SrGa3(BO3)4 [R32] was studied in r2SCAN, where its electron occupation of the 4s subshell per gallium atom equals 0.5, its centre of gravity of the occupied Ga 4s states with respect to the Fermi energy equals -6.81 eV, its electron occupation of the 4p subshell per gallium atom equals 0.8, its centre of gravity of the occupied Ga 4p states with respect to the Fermi energy equals -4.59 eV, its electron occupation of the 2p subshell per boron atom equals 1.0 and its centre of gravity of the occupied B 2p states with respect to the Fermi energy equals -4.43 eV.

Within r2SCAN+rVV10, As2Au2NaRb3 [Pm] is found to have an electron occupation of the 4p subshell per arsenic atom of 4.4 and a centre of gravity of the occupied As 4p states with respect to the top of the valence band of -1.58 eV.

Ga2Ni4V3 [P-3m1] was studied in r2SCAN, where its electron occupation of the 4p subshell per gallium atom equals 2.8 and its centre of gravity of the occupied Ga 4p states with respect to the Fermi energy equals -3.91 eV.

Hg2Te2Cl [P-1] was studied in r2SCAN+rVV10, where its electron occupation of the 5d subshell per mercury atom equals 9.9, its centre of gravity of the occupied Hg 5d states with respect to the top of the valence band equals -6.81 eV, its electron occupation of the 5s subshell per tellurium atom equals 1.9, its centre of gravity of the occupied Te 5s states with respect to the top of the valence band equals -11.16 eV, its electron occupation of the 5p subshell per tellurium atom equals 4.4 and its centre of gravity of the occupied Te 5p states with respect to the top of the valence band equals -2.56 eV.